First-principles data

cubic ZrIr3 (111)/C15 NdPt2 (111) was studied in r²SCAN+rVV10, where its separation work equals 4.21 J m-2, its closest atomic contact across the interface equals 2.68 Å and its ΔΦ (ZrIr3 relative to NdPt2) equals 0.832 eV. Within r²SCAN+rVV10, hexagonal MoSe2 (0001)/orthorhombic Cs2P3 (111) is found to have a separation work of 0.319 J m-2, a closest atomic contact across the interface of 3.50 Å and a potential step due to the interface dipole of 1.75 eV.